With vdW-DF, we obtain for a neutral K-site vacancy in KMgAs (P4/nmm, no. 129) (24-atom cell, from the pure elements) (remark: doubtful: it includes the strain energy of another functional's geometry) a defect formation energy of 1.9 eV.
With PBE, we obtain for a neutral Si-site vacancy (site 2 of 5) in ordered Ge₀.₅Si₂.₅N₄ (Pm, no. 6) (28-atom cell, from the pure elements) a defect formation energy of 11.2 eV.
With PBEsol, we obtain for a neutral P-site vacancy (4-fold site) in InBP₂ (P3m1, no. 156) (36-atom cell, from the pure elements) a defect formation energy of -0.5 eV.
With LDA, we obtain for a neutral As interstitial in Al4PAs3 (Amm2) (64-atom cell, from the pure elements) (remark: doubtful: it includes the strain energy of another functional's geometry) a defect formation energy of 3.0 eV.
With r2SCAN+D3(BJ)-ATM, we obtain for a neutral S-on-Mo antisite defect in WMo₂VS₈ (Imm2, no. 44) (24-atom cell, from the pure elements) (remark: doubtful: it includes the strain energy of another functional's geometry) a defect formation energy of 7.0 eV.
Calculations on a neutral Nb vacancy (site 1 of 2) in TiTa3Nb2N6 (Pm) (24-atom cell, from the pure elements) with PBEsol yield a defect formation energy of 2.8 eV.
With PET-MAD-S 1.6 (machine-learned potential), we obtain for a neutral N-site vacancy (next to 3 Nb and 3 Ti) in Ti₂NbMoN₄ (P-3m1, no. 164) (32-atom cell, from the pure elements) a defect formation energy of 3.5 eV.
With PET-MAD-S 1.6 (machine-learned potential), we obtain for a neutral Cl-on-C antisite defect in GaCCl (P-3m1, no. 164) (24-atom cell, from the pure elements) (remark: doubtful: it includes the strain energy of another functional's geometry) a defect formation energy of 0.9 eV.